Computed values

Within DFT (r2SCAN), In₃Ga₂B₂Bi₇ [No. 160] is found to have a ρ of 7.399 g/cc, a mean nearest-neighbour (NN) spacing of 2.641 Å, a lattice constant a of 4.427 Å, a lattice parameter c of 78.09 Å and a first-shell ⟨d⟩ at the Bi site of 2.715 Å.

ordered SnS₁.₇₅Te₀.₂₅ [No. 6] was studied in r²SCAN+D3(BJ), where its ρ equals 4.698 g/cc, its mean nearest-neighbour (NN) spacing equals 2.599 Å, its lattice constant a equals 6.423 Å, its unit cell dimension b equals 3.723 Å, its lattice parameter c equals 12.22 Å and its cell angle beta (conventional cell) equals 90.02 °.

ScHfO₂ [No. 194] was studied in DFT (r2SCAN), where its ρ equals 9.318 g/cc, its mean nearest-neighbour (NN) spacing equals 2.232 Å, its lattice constant a equals 3.025 Å, its lattice parameter c equals 11.49 Å and its ⟨dNN⟩ (O site, 6-fold coordination) equals 2.262 Å.

Within DFT (r2SCAN), ordered W₀.₅Mo₀.₅Ru [No. 47] is found to have a ρ of 13.65 g/cc, a mean nearest-neighbour (NN) spacing of 2.733 Å, a lattice constant a of 2.776 Å, a unit cell dimension b of 3.802 Å, a lattice parameter c of 5.555 Å and a ⟨dNN⟩ (Ru site, 12-fold coordination) of 2.747 Å.